Computed values

## Y2CuTe3Cl (P3m1)
r²SCAN with spin-orbit coupling results
overall proportion of CBM spin polarization along one axis from r2SCAN: 45 %
r2SCAN VBM valley splitting: 0.000 meV

## BaZnOTe (P63mc)
r²SCAN with spin-orbit coupling results
overall proportion of CBM spin polarization along one axis from r2SCAN: 50 %
r2SCAN VBM valley splitting: 0.000 meV

## barium strontium silver phosphide Ba2SrAg3P3 (P-62m)
r²SCAN with spin-orbit coupling results
overall proportion of CBM spin polarization along one axis from r2SCAN: 66 %
r2SCAN VBM valley splitting: 0.000 meV

## half-Heusler TiPdSn (F-43m)
r²SCAN with spin-orbit coupling results
overall proportion of CBM spin polarization along one axis from r2SCAN: 33 %
r2SCAN VBM valley splitting: 0.000 meV